Calculated properties

ωB97M-V/SMD//B3LYP-D4 run on hydrolytic cleavage of the silicon–oxygen bond of the SiO2 model compound SiF3-OSiH3 by H2O in an aqueous medium, with 1 more explicit water, in pure H2O, adduct-forming associative path (remark: this method missed its lab check) finished: largest free energy barrier at 25 °C measured from the reactants or any preceding minimum = 53.3 kJ mol⁻¹, lg(k/s⁻¹) per bond from Eyring theory in pure H2O at 25 °C = 3.5
LC-ωPBE-D3(BJ)/SMD//B3LYP-D4 run on aqueous hydrolysis of the silicon model compound Si(SiH3)F2-SiH3 at the Si-Si bond, extra explicit H2O: 4, medium: pure water, mechanism: associative (remark: this method missed its lab check) finished: largest free energy barrier at 25 °C measured from the reactants or any preceding minimum = 89.7 kJ mol⁻¹, lg(k/s⁻¹) per bond from Eyring theory in pure H2O at 25 °C = -2.9
ωB97M-V/C-PCM//B3LYP-D4 run on aqueous oxidation of the Si-Si bond of SiH(OH)-SiH2 in the ring SiH(OH)(SiH2)3 (a cluster model of amorphous silicon) by H2O2, etchant conc. 1 M, 3 added explicit waters, alternate to the lowest path located, single-step oxidation mechanism (remark: this method missed its lab check) finished: largest free energy barrier at 25 °C measured from the reactants or any preceding minimum = 87.2 kJ mol⁻¹
ωB97M-V/SMD//B3LYP-D4 run on aqueous cleavage of the Ge-Ge bond of Ge(OGeH3)(GeH3)2-GeH3 (a cluster model of germanium under its native oxide) by HF, 3 additional explicit water molecules, 1 M etchant, direct pathway without adduct formation (remark: this method missed its lab check; ωB97M-V's barriers for Ge and SiGe are far above those from measured etch rates) finished: largest free energy barrier at 25 °C measured from the reactants or any preceding minimum = 139.9 kJ mol⁻¹, log10 of the reaction rate per bond in 1/s from the Eyring equation at 25 °C with 1 M etchant = -11.7, dilute-limit log k at 25 °C (k = second-order Eyring rate constant per bond in M⁻¹ s⁻¹) = -11.7
ωB97M-V/C-PCM//B3LYP-D4 run on cleavage of the Si–Si bond in the Si cluster model Si(OH)3-SiF3 by HF in water, 3 additional explicit water molecules, 1 M etchant, associative mechanism (remark: this method missed its lab check) finished: largest free energy barrier at 25 °C measured from the reactants or any preceding minimum = 47.0 kJ mol⁻¹, log10 of the reaction rate per bond in 1/s from the Eyring equation at 25 °C with 1 M etchant = 4.6
ωB97M-V/SMD//B3LYP-D4 run on the aqueous oxidation of the Si-H bond of Si(SiH3)3-H (a cluster model of silicon) by HO2⁻, 6 further explicit waters, etchant at 1 mol/L, an alternative to the lowest path found, multistep oxidation (remark: this method missed its lab check; probably too high, as this functional overestimates saddles with a long O-O bond) finished: largest free energy barrier at 25 °C measured from the reactants or any preceding minimum = 102.6 kJ mol⁻¹
LC-ωPBE-D3(BJ)/SMD//B3LYP-D4 run on cleavage of the Si–Si bond in the Si cluster model SiF3-SiH2F by HF in water, 3 additional explicit water molecules, 1 M etchant, associative mechanism (remark: this method missed its lab check) finished: Δ‡G at 25 °C (greatest increase from the reactants or any preceding local minimum, counting those off the path) = 112.3 kJ mol⁻¹, log10 of the reaction rate per bond in 1/s from the Eyring equation at 25 °C with 1 M etchant = -6.9
ωB97M-V/SMD//B3LYP-D4 run on aqueous cleavage of the Si-C bond of the corner unit SiH-CH2 of the Si4(CH2)6 cage, H-terminated at its other corners (cluster model of SiC), by OH⁻, 1 M etchant, 3 more waters treated explicitly, direct channel with no intermediate adduct, distinct from the lowest-lying path found (remark: this method missed its lab check) finished: largest free energy barrier at 25 °C measured from the reactants or any preceding minimum = 135.1 kJ mol⁻¹